Computed values

* ScGa2 (P6/mmm): DFT-r2SCAN density 5.822 g/cm³, mean distance to the nearest neighbour 2.629 Å, lattice constant a 4.255 Å, lattice constant c 3.354 Å, mean distance from the Ga site to its 3 nearest neighbours 2.457 Å
* CsRbLi2HfSe4 (P2): DFT-r2SCAN density 4.295 g/cm³, mean distance to the nearest neighbour 2.799 Å, lattice constant a 6.333 Å, lattice constant b 6.305 Å, lattice constant c 7.635 Å, β of the conventional cell 112.8 °
* Lu2ZnSb (Amm2): DFT-r2SCAN density 9.479 g/cm³, mean distance to the nearest neighbour 2.843 Å, lattice constant a 4.062 Å, lattice constant b 4.242 Å, lattice constant c 10.92 Å, mean distance from the Lu site to its 7 nearest neighbours 3.076 Å
* MgSrCu2 (P63/mmc): DFT-PBEsol density 4.441 g/cm³, mean distance to the nearest neighbour 2.697 Å, lattice constant a 4.434 Å, lattice constant c 10.50 Å, mean distance from the Sr site to its 8 nearest neighbours 3.301 Å
* Ti2InB6 (R-3m): DFT-r2SCAN density 5.422 g/cm³, mean distance to the nearest neighbour 1.981 Å, lattice constant a 5.294 Å, lattice constant c 10.42 Å, mean distance from the In site to its 12 nearest neighbours 2.483 Å
* WPdSi2 (P4/mmm): DFT-r2SCAN density 10.29 g/cm³, mean distance to the nearest neighbour 2.604 Å, lattice constant a 3.089 Å, lattice constant c 5.859 Å, mean distance from the W site to its 8 nearest neighbours 2.577 Å
* Cd3HgS3Se (R3m): DFT-r2SCAN density 5.610 g/cm³, mean distance to the nearest neighbour 2.565 Å, lattice constant a 8.422 Å, lattice constant c 10.31 Å, mean distance from the Hg site to its 4 nearest neighbours 2.597 Å
* Cu6InSb (P-6m2): DFT-r2SCAN density 9.068 g/cm³, mean distance to the nearest neighbour 2.608 Å, lattice constant a 5.548 Å, lattice constant c 4.244 Å, mean distance from the Cu site to its 12 nearest neighbours 2.706 Å
* Ca2LaNbO6 (I4/m): DFT-HSE06 density 4.698 g/cm³, mean distance to the nearest neighbour 2.115 Å, lattice constant a 5.833 Å, lattice constant c 8.475 Å, mean distance from the Ca site to its 8 nearest neighbours 2.720 Å
* KNaMgSiS4 (I222): DFT-r2SCAN density 2.291 g/cm³, mean distance to the nearest neighbour 2.418 Å, lattice constant a 6.295 Å, lattice constant b 7.277 Å, lattice constant c 7.683 Å, mean distance from Na to its 14 nearest neighbours 3.362 Å
* HgPbSnSe3 (P3m1): DFT-PBEsol density 8.193 g/cm³, mean distance to the nearest neighbour 2.928 Å, lattice constant a 4.204 Å, lattice constant c 10.11 Å, mean distance from the Hg site to its 6 nearest neighbours 2.885 Å
* Ga2CS (I-42d): DFT-r2SCAN density 4.830 g/cm³, mean distance to the nearest neighbour 2.086 Å, lattice constant a 5.072 Å, lattice constant c 9.810 Å, mean distance from the Ga site to its 2 nearest neighbours 1.977 Å
* Sn2Si (C2/m): DFT-r2SCAN density 4.986 g/cm³, mean distance to the nearest neighbour 2.565 Å, mean distance from Sn to its 4 nearest neighbours 2.754 Å
* CdHg3TeSe3 (Cm): DFT-r2SCAN density 7.266 g/cm³, mean distance to the nearest neighbour 2.686 Å, lattice constant a 8.872 Å, lattice constant b 8.868 Å, lattice constant c 7.672 Å, β of the conventional cell 125.2 °
* Au2As (Fm-3m): DFT-r2SCAN density 12.83 g/cm³, mean distance to the nearest neighbour 2.701 Å, lattice constant a 6.238 Å, mean distance from the Au site to its 4 nearest neighbours 2.701 Å
* Lu5YO9 (P31m): DFT-HSE06 density 9.504 g/cm³, mean distance to the nearest neighbour 2.224 Å, lattice constant a 6.214 Å, lattice constant c 5.788 Å, mean distance from the Lu site to its first shell of neighbours 2.293 Å
* Sn2Pb3S3Se2 (R-3m): DFT-r2SCAN density 6.870 g/cm³, mean distance to the nearest neighbour 2.968 Å, lattice constant a 4.238 Å, lattice constant c 51.90 Å, mean distance from the Sn site to its 6 nearest neighbours 2.966 Å
* ZrSn3S6Se2 (C2/m): DFT-r2SCAN density 4.476 g/cm³, mean distance to the nearest neighbour 2.601 Å, lattice constant a 12.83 Å, lattice constant b 7.512 Å, lattice constant c 7.429 Å, β of the conventional cell 124.2 °
* Ca2OBrI (C2/m): DFT-r2SCAN density 3.553 g/cm³, mean distance to the nearest neighbour 2.510 Å, lattice constant a 14.96 Å, lattice constant b 4.185 Å, lattice constant c 9.259 Å, β of the conventional cell 102.3 °
* CsRb3Sb2F10 (Amm2): DFT-r2SCAN density 4.350 g/cm³, mean distance to the nearest neighbour 2.259 Å, lattice constant a 6.901 Å, lattice constant b 6.486 Å, lattice constant c 14.03 Å, mean distance from Rb to its 5 nearest neighbours 2.914 Å
* MnCu5 (Cmmm): DFT-r2SCAN density 8.579 g/cm³, mean distance to the nearest neighbour 2.545 Å, lattice constant a 3.649 Å, lattice constant b 10.85 Å, lattice constant c 3.646 Å, mean distance from the Cu site to its 12 nearest neighbours 2.569 Å
* TaSi (I41/amd): DFT-r2SCAN density 11.33 g/cm³, mean distance to the nearest neighbour 2.679 Å, lattice constant a 3.788 Å, lattice constant c 8.542 Å, mean distance from the Si site to its 12 nearest neighbours 2.796 Å
* HfGeO4 (I-4m2): DFT-r2SCAN density 7.159 g/cm³, mean distance to the nearest neighbour 1.923 Å, lattice constant a 3.813 Å, lattice constant c 10.05 Å, mean distance from the Ge site to its 6 nearest neighbours 1.922 Å
* Co2PdPtNi8 (C2/m): DFT-r2SCAN density 10.73 g/cm³, mean distance to the nearest neighbour 2.485 Å, lattice constant a 7.174 Å, lattice constant b 7.176 Å, lattice constant c 5.637 Å, β of the conventional cell 108.5 °